Within PBEsol, SnNiSc(10-10) surface (P-62m) (12.3 Å film) is found to have a N(E) within ~0.2 eV of E_F of 0.621 states/eV per atom.